Q: What does rev-vdW-DF2 give for an ordered monolayer of the amine C4H11N (R-NH2 → RNH2*, R = butyl) on adsorbate-free wurtzite-structure ZnO(10-10) (coverage 2.98 molecules nm⁻², 1 per surface cell) (remark: this kind of calculation missed its lab check; such tilts were far too large)?
A: The tail tilt angle θ from the surface normal is 76 °.

Task: estimate the PBEsol result for ruthenium (#194) ((0001)[2-1-10] shear loading, all other σ_ij = 0) (remark: not checked against measurements; in r2SCAN an instability sets in before the peak).
Answer: critical engineering shear strain at the stress peak 15.9 %

Q: What does r2SCAN on r2SCAN+rVV10 geometries give for a C atom (in C3H7AlO; bonded to H, O and 2 C) of the adsorbed product of the step O-H* + O-AlMe(OiPr)* → (O)2Al(OiPr)* + CH4 (earlier: AlMe2(OiPr) monomer binds at O-H and loses Me as CH4) on OH-terminated amorphous Ta2O5 (4.7 OH nm⁻²) (coverage = 0.79/nm2) (remark: one small patch, and a learned potential made the glass; the surface is metastable, as it has a lower form; the product may have lower forms)?
A: The Bader charge on C in the ground state is 0.58 e, the Bader charge of C with the core hole (hole charge included) is -0.51 e and the gain in QTAIM electron population of the adsorbate due to the core hole (exaggerates the charge transfer) is 0.09.

Q: What does HSE06 give for a boron-on-magnesium substitution (BMg) in B1 magnesium oxide (total spin moment of 1 μB in the 0 charge state and 0 μB in the -1 charge state) (remark: other motions may carry the capture; one vibration describes it poorly; from an extrapolated curve; such barriers missed their lab check, and real ones can be far lower)?
A: The nonradiative hole capture barrier in the Marcus approximation, charge state -1 before capture is 1.74 eV.

Q: What does ωB97M-V/SMD//B3LYP-D4 give for the aqueous cleavage of the Al-O bond of AlCl2(H2O)-OAl(OH)2(H2O) (a cluster model of Al2O3) by F⁻ (3 further explicit waters, etchant at 1 mol/L, a path on which the metal first binds the new group) (remark: this method missed its lab check; the metal has fewer neighbors than in many solids, so may react far more easily than its film; the metal may hold too few waters; ωB97M-V's barriers on metals are below measured ones; forms with a further bridge, which can be much lower, were left out)?
A: The Gibbs free energy of activation ΔG‡ at 25 °C for the greatest climb from the reactants or any previously reached minimum is 48.8 kJ/mol and the log₁₀(k_TST/s⁻¹) per bond (25 °C, [etchant] = 1 M) is 4.2.

Task: estimate the r²SCAN result for an O atom (bonded to 4 In; 2.97 Å from the defect) at interstitial H (charge -1; as a hydroxyl; nearest metals Zn at 2.3 Å, Zn at 2.5 Å, In at 2.8 Å, Zn at 3.3 Å and In at 3.3 Å) in a-InZnO (In:Zn = 1:1) (remark: such values missed their lab check; a learned potential made the glass; it may ionize in a larger cell; metals trap two of the electrons, and in HSE06 such forms are almost never as stable as charge +1).
Answer: ¹⁷O quadrupolar coupling constant C_Q -3.18 MHz and asymmetry parameter η of the electric field gradient tensor 0.54

Q: What does r2SCAN+rVV10 on rev-vdW-DF2 geometries give for an ordered monolayer of the phosphonic acid C6H7O3P (R-PO(OH)2 → RPO3H* + ½ H2, R = phenyl) on (111) face of bare platinum (remark: not checked against measurements; a small difference, which magnifies errors; at one density or more, includes a rearrangement of the surface)?
A: The differential reaction energy per molecule from 4.28 to 5.00 molecules/nm² (negative = favorable) is -2.0 eV.

Q: What does r²SCAN give for migration of the osmium interstitial in ditungsten nitride (#141)?
A: The QTAIM (Bader) net atomic charge of Os at the saddle point is -1.01 e, the Os magnetic moment at the saddle point is 0 Bohr magnetons, the relaxation volume ΔV_rel at the transition state is 28.4 Å^3, the minimum Os-W distance at the transition state is 2.26 Å and the minimum Os-N distance at the transition state is 2.67 Å.